First-principles data

zinc-blende GaAs (space group F-43m), Sn on Ga's site next to interstitial H by HSE => transition level above valence band (+2/0) 0.44 eV, transition level below conduction band (+2/0) 0.91 eV